Calculated properties

PBE+U gives tin iron tungsten oxide (Sn2FeWO6) [No. 12] a unit-cell edge length a of 9.693 Å, a cell length b of 5.698 Å, a lattice parameter c of 6.107 Å and a conventional unit-cell parameter β of 127.0 °.
PBE predicts that Dy9Ni2As4 [P4/mbm] has a unit-cell edge length a of 13.23 Å and a lattice parameter c of 3.997 Å.
PBE predicts that CsCl-type LiAu has a unit-cell edge length a of 3.127 Å, a ρ of 11.08 g/cm3 and a ⟨dNN⟩ of 2.708 Å.
PBE+U gives barium gadolinium manganese oxide (BaGdMn2O5) [No. 123] a unit-cell edge length a of 3.987 Å and a lattice parameter c of 7.853 Å.
PBE+U predicts that SrVGe3O9 [No. 188] has a unit-cell edge length a of 6.740 Å and a lattice parameter c of 10.29 Å.
PBE gives nickel manganese tin oxide (NiMn2SnO6) [No. 146] ((0001) biaxial strain, ε = +3%) a unit-cell edge length a of 5.339 Å, a lattice parameter c of 13.53 Å, a ρ of 5.718 g/cm3, a ⟨dNN⟩ of 2.018 Å, a distance from oxygen to the closest atom in its first coordination shell of 1.975 Å and a longest center-to-vertex distance in the O coordination polyhedron of 2.209 Å.
PBEsol gives AgYO2 [P63/mmc] a unit-cell edge length a of 3.488 Å, a lattice parameter c of 12.25 Å, a ρ of 5.887 g/cm3, a ⟨dNN⟩ of 2.090 Å, a distance from yttrium to the closest atom in its first coordination shell of 2.262 Å and a longest center-to-vertex distance in the Y coordination polyhedron of 2.262 Å.
PBEsol predicts that hafnium niobium titanium carbide (HfNb2TiC4) [No. 12] has a unit-cell edge length a of 10.45 Å, a cell length b of 3.148 Å, a lattice parameter c of 5.450 Å, a ρ of 8.656 g/cm3, a ⟨dNN⟩ of 2.201 Å and a conventional unit-cell parameter β of 99.97 °.
PBEsol gives Ga3AsSb2 [No. 8] (Cm-type ordering) a unit-cell edge length a of 7.314 Å, a cell length b of 12.68 Å, a lattice parameter c of 4.223 Å, a ρ of 5.481 g/cm3 and a ⟨dNN⟩ of 2.529 Å.
PBE predicts that cadmium zinc sulfide (CdZn3S4) [No. 156] has a unit-cell edge length a of 3.925 Å, a lattice parameter c of 12.96 Å, a ρ of 4.194 g/cm3 and a ⟨dNN⟩ of 2.379 Å.
PBEsol predicts that rubidium titanium platinum bromide (Rb4TiPtBr12) [No. 164] ((0001) biaxial strain, ε = +0.8%) has a unit-cell edge length a of 7.317 Å, a lattice parameter c of 12.62 Å, a ρ of 4.380 g/cm3, a ⟨dNN⟩ of 2.724 Å, a distance from bromine to the closest atom in its first coordination shell of 2.474 Å and a longest center-to-vertex distance in the Br coordination polyhedron of 2.504 Å.
LDA gives the Mn-W-Co-Ni compound MnWCoNi [No. 69] a unit-cell edge length a of 4.941 Å, a cell length b of 7.338 Å, a lattice parameter c of 9.895 Å, a ρ of 13.20 g/cm3, a ⟨dNN⟩ of 2.412 Å and a distance from tungsten to the closest atom in its first coordination shell of 2.439 Å.